Simulation summary

Formula  Space group  System  Functional  Result
BaSi2S5  #227  -  HSE06  theoretical band gap 3.69 eV
Ra2ReF8 (radium rhenium fluoride)  #12  -  r2SCAN  nearest neighbours (Re–F) 1.94 Å; nearest neighbours (Ra–F) 2.64 Å
Li2FeP2O7  #15  -  r2SCAN+U  nearest neighbours (P–O) 1.49 Å; nearest neighbours (Li–O) 1.89 Å; nearest neighbours (Fe–O) 2.00 Å
Ca3Hf2ZrN6  C2/m  -  r2SCAN  electron mass (at 4° from the normal to the ab plane) 0.32 m_e; electron mass (across that direction) 0.31 m_e
Ni-Rh-Cu compound Ni5Rh2Cu  #139  -  r2SCAN  resistivity times mean free path along worst axis 9.47 ×10⁻¹⁶ Ω m²; spin polarisation of current 42 %
Zr4SnN3  P63/mmc  -  r2SCAN  resistivity times mean free path along worst axis 22.9 ×10⁻¹⁶ Ω m²
BiInS2 (bismuth indium sulfide)  #11  -  r2SCAN+rVV10  interband ε2 (0.5 eV) 0.03; interband ε2 (0.75 eV) 0.05; interband ε2 (1 eV) 2.5; interband ε2 (1.25 eV) 2.7; interband ε2 (1.5 eV) 2.5; interband ε2 (2 eV) 4.8
BiClF2  #63  -  r2SCAN+rVV10  formation energy -2.18 eV per atom
CsGa(SO4)2  #147  -  r2SCAN  hole mass (in the ab plane) 5.7 m_e; hole mass (along c) 3.3 m_e
Li-Tm-Ni-Sn compound LiTmNiSn  #216  -  r2SCAN  electrons per atom (filled shells, Sn 5p) 3.4; band centre from the valence band top (filled shells, Sn 5p) -2.81 eV
CaPt2B (calcium platinum boride)  #180  -  r2SCAN  states at the Fermi level 0.41 per eV per atom
Hf-Fe-Zn compound HfFeZn2  #63  -  r2SCAN  plasma frequency 3.71 eV; rms Fermi velocity 3.73 ×10⁵ m/s; resistivity times mean free path 14.7 ×10⁻¹⁶ Ω m²; lowest plasma frequency 3.67 eV; highest plasma frequency 3.74 eV; resistivity times mean free path along best axis 14.0 ×10⁻¹⁶ Ω m²
Rb5Fe3O6  I-42d  -  HSE06  theoretical band gap 2.88 eV
Eu2B5O9(OH)·H2O  #1  -  r2SCAN  electron density of states mass 0.37 m_e; effective density of conduction states at 300 K 5.6e+18 per cm³; distance to the next conduction band of its spin 1.06 eV; distance to the conduction bottom of the other spin 0.18 eV; distance to the next valence band of its spin 0.00 eV
Y2PtSi3  Fmmm  -  r2SCAN  theoretical band gap 0.00 eV
Y-Pt-Al compound YPtAl3  #62  -  r2SCAN  wavelength (dip in reflectance) 480 nm; reflectance (dip in reflectance) 45 %
Hf3Ti2Sb3  P63/mcm  121Sb Mössbauer spectrum  r2SCAN  isomer shift against InSb (Sb) 2.26 mm/s; quadrupole coupling (Sb) -4.93 mm/s; field gradient Vzz (Sb) 11.3 ×10²¹ V/m²; field gradient's asymmetry (Sb) 0.83
Mn3Fe(PO4)4  #6  -  r2SCAN+U  nearest neighbours (P–O) 1.51 Å; nearest neighbours (Mn–O) 1.85 Å; nearest neighbours (Fe–O) 1.92 Å
TlSrTiBr6 (thallium strontium titanium bromide)  #9  -  r2SCAN+U+rVV10  field gradient Vzz (Ti) 8.13 ×10²¹ V/m²; field gradient's asymmetry (Ti) 0.12; quadrupole coupling size (Ti) 48.6 MHz; highest NQR line (Ti) 10.4 MHz
Mg-Pt-Zn compound Mg3Pt2Zn4  #164  -  r2SCAN  mean Bader basin volume (Mg) 5.6 Å³; mean Bader basin volume (Pt) 27.5 Å³; mean Bader basin volume (Zn) 16.2 Å³
IrPtP (iridium platinum phosphide)  #14  recoil-free γ-ray resonance absorption by iridium-193  r2SCAN  isomer shift against Ir metal (Ir) -0.16 mm/s
Tl3Tb2ErSe6 (thallium terbium erbium selenide)  #12  -  r2SCAN+rVV10  volume 28.4 Å³ per atom
Ni7Pt4Ge (nickel platinum germanide)  #8  -  r2SCAN  magnetic moment 0.48 μB per atom
Sc6PS5  #12  -  r2SCAN  elastic constant (C44) 82.5 GPa; elastic constant (C55) 80.5 GPa; elastic constant (C66) 62.5 GPa; elastic constant (C15) -25.4 GPa; elastic constant (C25) 25.6 GPa; elastic constant (C35) 0.2 GPa